DFT results

Task: estimate the r2SCAN meta-GGA result for a (110)-oriented Be7Co4Hf3Si surface (space group Fm-3m).
Answer: E_surf 2.42 J m⁻²

Q: What does the study of adsorption in HSE06 (starting from r2SCAN's structures) give for a (100)-oriented monoclinic GaInO3 surface (space group C2/m) (remark: at this coverage)?
A: The ΔE_H* (HSE06) is 0.85 eV.

Task: estimate the r2SCAN meta-GGA result for Fe6WTa6 (space group R-3m).
Answer: shear modulus 101 GPa and elastic modulus (E) 262 GPa

Q: What does HSE06 hybrid DFT give for BeMgSi2P4 (space group I-4)?
A: The theoretical lowest direct bandgap is 1.96 eV and the density ρ is 2.37 g cm⁻³.

Q: What does r2SCAN meta-GGA give for InNi3C (space group P63/mmc)?
A: The shear modulus is 63 GPa and the elastic modulus (E) is 167 GPa.

Task: estimate the HSE06 hybrid DFT result for ordered Cd0.2Zn0.8O (space group Pna21).
Answer: total magnetic moment per atom 0.00 μ_B/atom

Task: estimate the r2SCAN+rVV10 result for Sr4As2Te (space group I-42d).
Answer: total magnetic moment per atom 0.00 μ_B/atom

Task: estimate the r2SCAN meta-GGA result for the (10-11) surface of BaPtO3 (space group P63/mmc) (remark: perhaps lowered by a distortion).
Answer: E_surf 0.80 J m⁻²

Task: estimate the G0W0 from r2SCAN result for WTeO6 (space group R-3).
Answer: theoretical electronic energy gap E_g in the G0W0 approximation 3.65 eV

Q: What does r2SCAN+rVV10 give for ordered WSe0.5S1.5 (space group R3m)?
A: The total magnetic moment per atom is 0.00 μ_B/atom.

Q: What does LDA against the same structure relaxed again give for Al3Pa (space group Pm-3m) (compare: structure)?
A: The ΔE (LDA) relative to the lower-lying structure reported for this attempt is 15 meV/atom.

Q: What does B3LYP give for BiRh15B16O48 (space group R-3)?
A: The cell volume per atom is 9.4 A^3/atom.